Simulation summary

With r²SCAN+rVV10, we obtain for C5H9Cl5MoNO2 [P21] a mean Bader effective charge QB of N of -1.06 e, a mean Bader effective charge QB of H of 0.17 e, a mean Bader effective charge QB of Mo of 2.21 e, a mean Bader effective charge QB of C of 0.35 e, a mean Bader effective charge QB of O of -0.95 e and a mean Bader effective charge QB of Cl of -0.51 e.
Calculations on FeCo6Pt12 [R-3] with r2SCAN yield an iron electric field gradient (Vzz) of 0.34 ×10²¹ V/m², a (Vxx − Vyy)/Vzz at the Fe site of 0.00, a cobalt electric field gradient (Vzz) of 5.39 ×10²¹ V/m², a (Vxx − Vyy)/Vzz at the Co site of 0.45, a magnitude of the Co quadrupole coupling constant of 54.8 MHz and a position of the highest-frequency peak in the cobalt NQR spectrum of 11.5 MHz.
Calculations on La2ScSi2 [P4/mbm] with r2SCAN yield a bulk modulus of 71 GPa.
Calculations on Gd3OsAl3Ge2 [P-62m] with r2SCAN yield an average Bader volume of Gd of 17.8 Å³, an average Bader volume of Os of 37.9 Å³, an average Bader volume of Al of 10.7 Å³ and an average Bader volume of Ge of 29.3 Å³.
Calculations on Sr2CuF6 [Pba2] with r²SCAN+U yield a depth of the other spin channel's band edge below the valence band maximum of 0.02 eV and a fully spin-polarised energy range at the bottom of the conduction band of 3.14 eV.
With r²SCAN+rVV10, we obtain for CuNi2Te3 [P21/m] a reflectance at 450 nm of 37 %, a reflectance at 550 nm of 48 %, a reflectance at 633 nm of 53 % and a reflectance at 650 nm of 55 %.
Calculations on Sr3ZnAl [Cmcm] with r²SCAN+rVV10 yield a Sr 4d partial density of states at the Fermi level per eV per Sr atom of 0.53, a Zn 3d partial density of states at the Fermi level per eV per Zn atom of 0.007 and an Al 3p partial density of states at the Fermi level per eV per Al atom of 0.91.
Calculations on K2LiMgCl5 [Cmc21] with r²SCAN+SOC yield a SOC-corrected r2SCAN band gap of 5.67 eV.
With r2SCAN, we obtain for Co2RhGa3 [P4/mmm] a free-carrier plasma frequency of 4.22 eV, a root-mean-square Fermi velocity of 5.93 ×10⁵ m/s, an electrical resistivity times electron MFP of 17.6 ×10⁻¹⁶ Ω m², a lowest plasma frequency ωp of 2.98 eV, a highest plasma frequency ωp in any direction of 4.72 eV and a resistivity–mean free path product along the best axis of 13.8 ×10⁻¹⁶ Ω m².
With r2SCAN, we obtain for Ba2ThF8 [I4/mmm] a mean Bader effective charge QB of Ba of 1.75 e, a mean Bader effective charge QB of Th of 3.01 e and a mean Bader effective charge QB of F of -0.81 e.
Calculations on Fr3MnH6 [Fm-3m] with r²SCAN+SOC yield a spin magnetisation of 0.22 T.
With HSE06, we obtain for La3InCrS7 [P1] a calculated direct gap Eg^dir of 2.21 eV.
With r2SCAN, we obtain for LaYMo2C3 [Cm] a Re εr at 633 nm wavelength of 6.1 and an imaginary part of the dielectric constant at a wavelength of 633 nm of 13.
Calculations on Mg14TiVO16 [Pmmm] with r²SCAN+U yield a C11 of 325 GPa, a C12 of 88.5 GPa, a C13 of 92.2 GPa, a C22 of 320 GPa, a C23 of 88.5 GPa and a C33 of 325 GPa.
Calculations on YRuF6 [R-3] with r2SCAN yield an average on-site plus induced spin moment μs per Ru of 1 Bohr magnetons.
Calculations on Sc2IrPd3Si4 [P-4m2] with r2SCAN yield a Re εr at 633 nm wavelength of 3.8 and an imaginary part of the dielectric constant at a wavelength of 633 nm of 20.
With r²SCAN+rVV10, we obtain for Ba5CrN5 [C2/m] a C44 of 6.8 GPa, a C55 of 18.0 GPa, a C66 of 30.6 GPa, a C15 of 0.4 GPa, a C25 of -2.2 GPa and a C35 of 5.0 GPa.
Calculations on RaMnSbF [P4/nmm] with r²SCAN+rVV10 yield a volume of 25.6 A^3/atom.
Calculations on LuRh4B4 [I41/acd] with r2SCAN yield a Lu 5d partial density of states at the Fermi level per eV per Lu atom of 0.40, a Lu 4f partial density of states at the Fermi level per eV per Lu atom of 0.003, a Rh 4d partial density of states at the Fermi level per eV per Rh atom of 0.71 and a B 2p partial density of states at the Fermi level per eV per B atom of 0.29.
Calculations on Zr6FeGe2 [P-62m] with r2SCAN yield a resistivity–mean free path product along the worst axis of 29.7 ×10⁻¹⁶ Ω m² and a spin polarisation of the current of 31 %.
With r2SCAN, we obtain for YMg14Si [Amm2] a density of states at the Fermi energy of 0.39 per eV per atom.
With r2SCAN, we obtain for BaSbF6 [C2/m] a barium electric field gradient (Vzz) of 0.158 ×10²¹ V/m², a (Vxx − Vyy)/Vzz at the Ba site of 0.27, a magnitude of the Ba quadrupole coupling constant of 0.901 MHz, a position of the highest-frequency peak in the barium NQR spectrum of 0.456 MHz, an antimony electric field gradient (Vzz) of 0.037 ×10²¹ V/m² and a (Vxx − Vyy)/Vzz at the Sb site of 0.14.
With r2SCAN, we obtain for Ra3SrZn2W2O12 [R3m] an average Bader volume of Ra of 23.2 Å³, an average Bader volume of Sr of 16.9 Å³, an average Bader volume of Zn of 9.0 Å³, an average Bader volume of W of 8.5 Å³ and an average Bader volume of O of 12.6 Å³.
Calculations on Ag4Zn5Al2 [P2/m] with r2SCAN yield a free-carrier plasma frequency of 6.38 eV, a root-mean-square Fermi velocity of 10.3 ×10⁵ m/s, an electrical resistivity times electron MFP of 13.5 ×10⁻¹⁶ Ω m², a lowest plasma frequency ωp of 5.81 eV, a highest plasma frequency ωp in any direction of 6.81 eV and a resistivity–mean free path product along the best axis of 12.5 ×10⁻¹⁶ Ω m².